1. TaCo (Cmcm, no. 63), (010)-oriented surface, 8.3 Å film: DFT-HSE06 work function 3.80 eV
2. Li₂SrSe₂ (P3̄m1, no. 164), (112̄0)-oriented surface, 6.4 Å film: DFT-HSE06 mean distance to the nearest neighbour 2.626 Å, distance between the film's outermost nuclei 4.269 Å, shortest distance between two atoms 2.489 Å
3. ZrTi2V2N5 (I4/mmm), (001) surface, 10.6 Å film: r2SCAN+SOC density of states within about 0.2 eV of the Fermi level 0.647 states/eV per atom
4. Cs₃Rb₂CuSb₂ (R3̄m, no. 166): DFT-HSE06 volume 43.0 Å³/atom
5. RuRh₃, (100)-oriented film, about 8 Å thick, with Co for the outermost Ru: AM05 net magnetic moment 0.33 μB/atom
6. Ca₂HfO₄ (Pbam, no. 55), (100)-oriented surface, 8.5 Å film: mTASK ionization energy 5.36 eV
7. SrAg₂SbAs (P4/nmm, no. 129): DFT-HSE06 (remark: doubtful: it includes the strain energy of another functional's geometry) formation energy -0.47 eV/atom
8. ordered ZnS₀.₅Se₀.₅ (Cm, no. 8), neutral sulfur vacancy defect (Vac(S)) (site 2 of 3), 36-atom cell: HISS theoretical widest gap near the Fermi level 2.624 eV, theoretical gap between filled and empty levels 2.624 eV